Calculated properties

Q: What does r2SCAN give for recoil-free γ-ray resonance absorption by iridium-193 in Y2Fe2RhIr2B4 [No. 69]?
A: The Ir IS vs. Ir metal is 0.12 mm/s.

Task: estimate the r2SCAN result for recoil-free γ-ray resonance absorption by iridium-193 in Mg8Ir2Pt [No. 71].
Answer: Ir IS vs. Ir metal 1.07 mm/s

Q: What does r2SCAN give for recoil-free γ-ray resonance absorption by iridium-193 in Sc3Ir3Ge2Si [No. 189]?
A: The Ir IS vs. Ir metal is 0.01 mm/s.

Q: What does r2SCAN give for recoil-free γ-ray resonance absorption by iridium-193 in Fe3Rh4Ir2 [No. 12]?
A: The Ir IS vs. Ir metal is 0.63 mm/s.